Computed values

Compound; Space group; Case; Theory; Remark; Substitution energy [eV]
Ba₄GeP; P4/mmm; As substitutional on P (As_P), 1/4 substitution; PBEsol; -; -0.2
Al₂Co₄NbTi; P4̄m2; Ta substitutional on Ti (Ta_Ti), 1/4 substitution; r2SCAN; -; 0.7
Al3PAs2; P63mc; Se substituting for As (site 1 of 2), 1 in 16; r2SCAN; doubtful; 0.7
GeSi₁₁; R3; Al substitutional on Ge (Al_Ge), 1/4 substitution; HSE06; doubtful; 1.0
zinc aluminate spinel; Fd3̄m; Sc substitutional on Al (Sc_Al), 1/16 substitution; SevenNet-0 (machine-learned potential); -; -0.6
BiSe₄Te; P1̄; Sn substitutional on Bi (Sn_Bi), 1/6 substitution; rVV10; -; -0.5
In₂TiZn; P4/mmm; Cd substitutional on Zn (Cd_Zn), 1/8 substitution; SCAN+rVV10; doubtful: it includes the strain energy of another functional's geometry; 0.2
Ni₂RuW; I4̄m2; Fe substitutional on Ru (Fe_Ru), 1/8 substitution; PBEsol; -; 0.2
AlAs₂In₅Sb₄; Pm; Pb substitutional on In (Pb_In) (site 1 of 5), 1/10 substitution; r2SCAN; -; 1.1
delafossite ScCuO2; R-3m; B substituting for Cu, 1 in 13; PBEsol; doubtful; 2.5
AuInSn; F4̄3m; Zn substitutional on In (Zn_In), 1/8 substitution; PET-OMat-S (machine-learned potential); -; 0.1
AuCuSn₂; P3m1; Sb substitutional on Sn (Sb_Sn) (site 1 of 8), 1/24 substitution; PBEsol; -; 0.3
CoGaMn₂; F4̄3m; vanadium substitutional on Co, 1/8 substitution; PBEsol; doubtful: the cells may be in different spin or electronic states, so their differences needn't come from the stated change; 1.0
Al₄Ni₃Ru; Cmmm; Ir substitutional on Ru (Ir_Ru), 1/4 substitution; HSE06; -; -0.3
In₃O₂Sr₇; P2/m; Fe substitutional on In (Fe_In) (next to 2 In and 10 Sr), 1/6 substitution; r2SCAN; -; 3.0
Al₃GaN₄; Cc; As substitutional on N (As_N) (site 4 of 4), 1/16 substitution; r2SCAN; -; 5.3